Computed values

TiW (#139) by DFT-r2SCAN -> N(EF) 1.32 per eV per atom